First-principles data

According to PBEsol, tetragonal Sn4HgSeTe4 (No. 107) has a density of states within about 0.2 eV of the Fermi level of 0.293 states/eV per atom.

At the BEEF-vdW level, TaNbPd4 (Cmmm) (+1% biaxial strain in the (001) plane) shows a density of states within about 0.2 eV of the Fermi level of 0.704 states/eV per atom.

At the MACE-MPA-0 (machine-learned potential) level, rhombohedral Mg7Se5Te2 (No. 160) shows a lowest optical phonon at the zone centre (negative if imaginary) of 22.76 cm⁻¹.

According to SCAN, cubic BaCaRuInO6 (No. 216) (remark: not the ground state; doubtful) has a hole mass (harmonic mean over directions) of 1.912 m_e.

At the PBEsol level, Y2ScAlN4 (C2/m) shows a volume of 12 Å³/atom.

At the SCAN+rVV10 level, rhombohedral perovskite potassium niobium oxide ((11-20) plane strained biaxially by -4.5%, remaining dimensions unchanged) (remark: doubtful) shows a hole mass (harmonic mean over directions) of 1.408 m_e.

According to BEEF-vdW, BaScCoO6 (P312) (on the lattice of BaScIrO6) has a net moment of 0.4 μB/atom.

According to r2SCAN, orthorhombic Mn3SnN (No. 63) (remark: doubtful: it relaxed to a cell whose proportions differ from the given one's by over 8%) has a longitudinal speed of sound in a polycrystal of 3.944 km/s, a transverse speed of sound in a polycrystal of 2.518 km/s and an elastic Debye temperature of 338.9 K.

At the PBEsol+U level, tetragonal NiTaF6 (No. 123) (P4/mmm atomic arrangement with 67% mixed pairs) shows a net moment of 0.4 μB/atom.

According to PBEsol+SOC, LaY3Ag2 (P4/mmm) has a density of states within about 0.2 eV of the Fermi level of 1.150 states/eV per atom.

According to EAM (force field), tetragonal Ti4PdCu (No. 123) (remark: doubtful: it relaxed to a cell whose proportions differ from the given one's by over 8%) has a shear modulus (Hill average) of 31.22 GPa, a Young's modulus (Hill average) of 86.23 GPa, an elastic constant C11 of 131.2 GPa, an elastic constant C12 of 108.3 GPa, an elastic constant C13 of 121.2 GPa and an elastic constant C33 of 136.4 GPa.

According to HLE16, monoclinic C3BrN (No. 11) (pressure: 3 GPa) has a mean electron mass of 1.35 m_e.

At the PET-OMat-S (machine-learned potential) level, trigonal Ti3VAl2N2 (No. 164) shows a volume of 13 Å³/atom.

According to vdW-DF2, tetragonal Pt4Cu3Al (No. 139) has a volume of 15 Å³/atom.

At the HSE06 level, tetragonal NaCd2GaO4 (No. 121) shows a calculated band gap of 2.5 eV.

According to SevenNet-l3i5 (machine-learned potential), hexagonal Zr6NiSe2 (No. 189) has a bulk modulus of 98 GPa.